First-principles data

compound, symmetry, functional, volume [Å³ per atom]
InGa3As4, #221, DFT-PBEsol, 19.8
Sc2Ga4AlInO12, #5, MACE-MPA-0 (machine-learned potential), 11.7
TiSiC2, Pmc21, DFT-HSE06, 11.3
InGaAl2P2As2, #8, PET-OMat-S+D3(BJ) (machine-learned potential), 22.7